First-principles data

crystal & symmetry & method & 1D u$_{rms}$(Nb) at 0 K [Å] & 1D u$_{rms}$(Al) at 0 K [Å] \\
\hline
D022 NbAl3 & I4/mmm & r2SCAN & 0.031 & 0.049 \\